We ran HSE06 hybrid DFT on a (1 1 0) slab of magnesium zinc oxide Mg3ZnO4 in P4/mmm, #123 (4.3 Å thick) and found that its conduction band minimum below the vacuum level is 2.24 eV. When a nanosheet of In2TeSe in P63mc, #186 (number of layers: 1) is calculated with HSE06@PBE (remark: doubtful), the conduction band minimum below the vacuum level is 3.92 eV. We ran PBEsol+D3 on a thin film exposing the (11-20) face of gallium aluminum arsenide GaAlAs2 (t_film ≈ 10 Å, surface ∥ parent {110}_cubic, outermost As → P) and found that its conduction band minimum below the vacuum level is 4.52 eV. We ran DFT (PBEsol) on the (311) surface of Na2Te in Fm-3m (8.7 Å film) and found that its conduction band minimum below the vacuum level is 2.54 eV. We ran HSE06+D3(BJ) on a thin film exposing the (110) face of BAs (roughly 14 angstroms thick) and found that its conduction band minimum below the vacuum level is 4.48 eV. When the (11-20) surface of ScAlO3 in R3c (5.1 Å film) is calculated with DFT (PBEsol), the conduction band minimum below the vacuum level is 2.82 eV. When a (0 0 1) slab of karrooite (Ti2MgO5) (5.1 Å thick) is calculated with vdW-DF2, the conduction band minimum below the vacuum level is 3.45 eV. We ran HSEsol on a sheet of GeS and found that its conduction band minimum below the vacuum level is 3.03 eV. We ran HSEsol on a nanosheet of As2Se3 and found that its conduction band minimum below the vacuum level is 3.55 eV. Experimentally, SnS (Pnma) has an electron affinity of 3.65 eV (single crystal, 300 K, XPS and IPES). When a (0 1 0) slab of tin sulfide SnS in Pnma, #62 (6.0 Å thick) is calculated with DFT (PBE), the conduction band minimum below the vacuum level is 4.17 eV. When a nanosheet of Mo2SSe3 in P21/m, #11 (layer count 2) is calculated with optB86b-vdW, the conduction band minimum below the vacuum level is 4.42 eV. We ran DFT (PBE) on a (11-20) film of CsKBr2 (about 7 Å thick, with Tl for the outermost Cs) and found that its conduction band minimum below the vacuum level is 2.25 eV.